Task: estimate the DFT (r2SCAN) result for the Zr-Mo-Tc compound ZrMoTc2 (space group P4/mmm).
Answer: V/N 16.3 Å³/atom

Q: What does DFT (r2SCAN) give for the Li-Mo-Ir compound Li2Mo3Ir15 (space group C2/m)?
A: The V/N is 14.1 Å³/atom.